Computed values

At the DFT-LDA level, InGa2Te2 [R3m] (remark: without LO-TO splitting) shows a highest zone-center phonon of 145 cm-1.

According to HSE06+D3(BJ), SnZnSe₂ [R3m] has a formation energy of -0.47 eV/atom.

Experimentally, ZnTiO3 (R-3) has a formation enthalpy of -2.681 eV/atom (298 K). According to r²SCAN+D3(BJ), ZnTiO₃ [Cmc2₁] (remark: doubtful: it includes the strain energy of another functional's geometry) has a formation energy of -2.62 eV/atom.

At the r²SCAN+D3(BJ)+SOC level, Cs3H2F [P-3m1] shows a calculated band gap of 3.22 eV.

According to HLE17, InAl₃N₄ [P3m1] has a calculated band gap of 1.83 eV.

As measured, unstrained BeS (F-43m) has a band gap of 5.5 eV. At the DD-PBE0 level, BeS [P-3m1] (-3% biaxial strain in the (0001) plane, other dimensions held) shows a calculated band gap of 5.03 eV.

According to r²SCAN+rVV10, Pb₂Zn₃S₂Se₃ [R3m] has a formation energy of -0.65 eV/atom.

At the GGA-PBEsol level, triclinic Mg₂V₂O₇ (uniaxial ε_[100] = +1.6%, ε⊥ = 0) (remark: without LO-TO splitting) shows a highest zone-center phonon of 1015 cm-1.

According to HSE, Cd4HgS4Te [Imm2] has a longest distance from S to its first shell of neighbours of 2.578 Å.

According to HSE06+D3, CClF3 [Cmc21] (at 8 GPa) has a volume of 11.8 Å³/atom.

According to r²SCAN, EuPdZnAl₂ [Fmm2] has a volume of 19.6 Å³/atom.

According to HSE, Ni₄InSb [C2/m] (cell parameters taken from Ni₄AgSb) (remark: without LO-TO splitting) has a highest zone-center phonon of 262 cm-1.